DFT results

Within r²SCAN, La4Ni3Ru (Pmm2) is found to have a Fermi-level DOS projected onto La 5d orbitals (per eV per La atom) of 0.73, a Fermi-level DOS projected onto La 4f orbitals (per eV per La atom) of 0.075, a Fermi-level DOS projected onto Ni 3d orbitals (per eV per Ni atom) of 0.30 and a Fermi-level DOS projected onto Ru 4d orbitals (per eV per Ru atom) of 0.46. CaBi₃ (Cmcm, #63) was studied in r2SCAN+rVV10, where its Fermi-level DOS projected onto Ca 3d orbitals (per eV per Ca atom) equals 0.32, its Fermi-level DOS projected onto Bi 6s orbitals (per eV per Bi atom) equals 0.042 and its Fermi-level DOS projected onto Bi 6p orbitals (per eV per Bi atom) equals 0.56. Zn₁₇Al₂ (R3̄m, #166) was studied in r²SCAN, where its Fermi-level DOS projected onto Zn 3d orbitals (per eV per Zn atom) equals 0.009 and its Fermi-level DOS projected onto Al 3p orbitals (per eV per Al atom) equals 0.30. CaCoZnGa2 (P4/mmm) was studied in r²SCAN, where its Fermi-level DOS projected onto Ca 3d orbitals (per eV per Ca atom) equals 0.35, its Fermi-level DOS projected onto Co 3d orbitals (per eV per Co atom) equals 0.31, its Fermi-level DOS projected onto Zn 3d orbitals (per eV per Zn atom) equals 0.006, its Fermi-level DOS projected onto Ga 4s orbitals (per eV per Ga atom) equals 0.023 and its Fermi-level DOS projected onto Ga 4p orbitals (per eV per Ga atom) equals 0.22. Ir₆Sn₅B₂ (P6̄2m, #189) was studied in r²SCAN, where its Fermi-level DOS projected onto Ir 5d orbitals (per eV per Ir atom) equals 0.21, its Fermi-level DOS projected onto Sn 5s orbitals (per eV per Sn atom) equals 0.043, its Fermi-level DOS projected onto Sn 5p orbitals (per eV per Sn atom) equals 0.13 and its Fermi-level DOS projected onto B 2p orbitals (per eV per B atom) equals 0.074. Within r²SCAN, NbSb₂ (C2/m, #12) is found to have a Fermi-level DOS projected onto Nb 4d orbitals (per eV per Nb atom) of 0.25, a Fermi-level DOS projected onto Sb 5s orbitals (per eV per Sb atom) of 0.006 and a Fermi-level DOS projected onto Sb 5p orbitals (per eV per Sb atom) of 0.047. TiNi10B3 (Fm-3m) was studied in r²SCAN, where its Fermi-level DOS projected onto Ti 3d orbitals (per eV per Ti atom) equals 0.54, its Fermi-level DOS projected onto Ni 3d orbitals (per eV per Ni atom) equals 0.46 and its Fermi-level DOS projected onto B 2p orbitals (per eV per B atom) equals 0.20. Within r²SCAN, Nb₁₂WAl₃ (Pmmm, #47) is found to have a Fermi-level DOS projected onto Nb 4d orbitals (per eV per Nb atom) of 1.04, a Fermi-level DOS projected onto W 5d orbitals (per eV per W atom) of 0.50 and a Fermi-level DOS projected onto Al 3p orbitals (per eV per Al atom) of 0.28. Within r²SCAN, Ca₂Pt₆AsP (Pmmn, #59) is found to have a Fermi-level DOS projected onto Ca 3d orbitals (per eV per Ca atom) of 0.13, a Fermi-level DOS projected onto Pt 5d orbitals (per eV per Pt atom) of 0.28, a Fermi-level DOS projected onto As 4s orbitals (per eV per As atom) of 0.033, a Fermi-level DOS projected onto As 4p orbitals (per eV per As atom) of 0.35 and a Fermi-level DOS projected onto P 3p orbitals (per eV per P atom) of 0.26. Within r²SCAN, Hf6NbAl5 (Cmmm) is found to have a Fermi-level DOS projected onto Hf 5d orbitals (per eV per Hf atom) of 0.82, a Fermi-level DOS projected onto Nb 4d orbitals (per eV per Nb atom) of 0.65 and a Fermi-level DOS projected onto Al 3p orbitals (per eV per Al atom) of 0.24. Within r²SCAN, Ca₅Sn₂ (Cccm, #66) is found to have a Fermi-level DOS projected onto Ca 3d orbitals (per eV per Ca atom) of 0.14, a Fermi-level DOS projected onto Sn 5s orbitals (per eV per Sn atom) of 0.001 and a Fermi-level DOS projected onto Sn 5p orbitals (per eV per Sn atom) of 0.088. Within r²SCAN, La₂Mg₆Ag (C2/m, #12) is found to have a Fermi-level DOS projected onto La 5d orbitals (per eV per La atom) of 1.18, a Fermi-level DOS projected onto La 4f orbitals (per eV per La atom) of 0.078 and a Fermi-level DOS projected onto Ag 4d orbitals (per eV per Ag atom) of 0.038. Ag₃ZrTe₄ (P4̄3m, #215) was studied in r2SCAN+rVV10, where its Fermi-level DOS projected onto Ag 4d orbitals (per eV per Ag atom) equals 0.41, its Fermi-level DOS projected onto Zr 4d orbitals (per eV per Zr atom) equals 0.86, its Fermi-level DOS projected onto Te 5s orbitals (per eV per Te atom) equals 0.005 and its Fermi-level DOS projected onto Te 5p orbitals (per eV per Te atom) equals 1.40. Cr2FeNi (Pmmm) was studied in r²SCAN, where its Fermi-level DOS projected onto Cr 3d orbitals (per eV per Cr atom) equals 0.38, its Fermi-level DOS projected onto Fe 3d orbitals (per eV per Fe atom) equals 0.92 and its Fermi-level DOS projected onto Ni 3d orbitals (per eV per Ni atom) equals 0.40. Mg3AgZn (Cmcm) was studied in r²SCAN, where its Fermi-level DOS projected onto Ag 4d orbitals (per eV per Ag atom) equals 0.027 and its Fermi-level DOS projected onto Zn 3d orbitals (per eV per Zn atom) equals 0.004. CoNi5Cu2 (I4/mmm) was studied in r²SCAN, where its Fermi-level DOS projected onto Co 3d orbitals (per eV per Co atom) equals 0.81, its Fermi-level DOS projected onto Ni 3d orbitals (per eV per Ni atom) equals 0.58 and its Fermi-level DOS projected onto Cu 3d orbitals (per eV per Cu atom) equals 0.16. K₃Ga₂Sb₂ (Immm, #71) was studied in r2SCAN+rVV10, where its Fermi-level DOS projected onto Ga 4s orbitals (per eV per Ga atom) equals 0.002, its Fermi-level DOS projected onto Ga 4p orbitals (per eV per Ga atom) equals 0.47, its Fermi-level DOS projected onto Sb 5s orbitals (per eV per Sb atom) equals 0.003 and its Fermi-level DOS projected onto Sb 5p orbitals (per eV per Sb atom) equals 0.30. Within r²SCAN, Ni3Sn4 (R-3m) is found to have a Fermi-level DOS projected onto Ni 3d orbitals (per eV per Ni atom) of 0.37, a Fermi-level DOS projected onto Sn 5s orbitals (per eV per Sn atom) of 0.046 and a Fermi-level DOS projected onto Sn 5p orbitals (per eV per Sn atom) of 0.26. Within r²SCAN, CaY₂GeC (P4/mmm, #123) is found to have a Fermi-level DOS projected onto Ca 3d orbitals (per eV per Ca atom) of 0.036, a Fermi-level DOS projected onto Y 4d orbitals (per eV per Y atom) of 0.10, a Fermi-level DOS projected onto Ge 4s orbitals (per eV per Ge atom) of 0.003, a Fermi-level DOS projected onto Ge 4p orbitals (per eV per Ge atom) of 0.032 and a Fermi-level DOS projected onto C 2p orbitals (per eV per C atom) of 0.071. Within r2SCAN+rVV10, FrPdTe (C2/m, #12) is found to have a Fermi-level DOS projected onto Pd 4d orbitals (per eV per Pd atom) of 0.34, a Fermi-level DOS projected onto Te 5s orbitals (per eV per Te atom) of 0.013 and a Fermi-level DOS projected onto Te 5p orbitals (per eV per Te atom) of 0.46. Within r²SCAN, CsCl-type EuS is found to have a Fermi-level DOS projected onto Eu 5d orbitals (per eV per Eu atom) of 0.059, a Fermi-level DOS projected onto Eu 4f orbitals (per eV per Eu atom) of 0.40 and a Fermi-level DOS projected onto S 3p orbitals (per eV per S atom) of 0.041. Y₂CoIn (P4/mmm, #123) was studied in r²SCAN, where its Fermi-level DOS projected onto Y 4d orbitals (per eV per Y atom) equals 0.49, its Fermi-level DOS projected onto Co 3d orbitals (per eV per Co atom) equals 0.26, its Fermi-level DOS projected onto In 5s orbitals (per eV per In atom) equals 0.023 and its Fermi-level DOS projected onto In 5p orbitals (per eV per In atom) equals 0.34. Li2IrIn (F-43m) was studied in r²SCAN, where its Fermi-level DOS projected onto Ir 5d orbitals (per eV per Ir atom) equals 0.46, its Fermi-level DOS projected onto In 5s orbitals (per eV per In atom) equals 0.056 and its Fermi-level DOS projected onto In 5p orbitals (per eV per In atom) equals 0.43. Within r²SCAN, Sr₂MgSn (Fm3̄m, #225) is found to have a Fermi-level DOS projected onto Sr 4d orbitals (per eV per Sr atom) of 0.39, a Fermi-level DOS projected onto Sn 5s orbitals (per eV per Sn atom) of 0.024 and a Fermi-level DOS projected onto Sn 5p orbitals (per eV per Sn atom) of 0.071.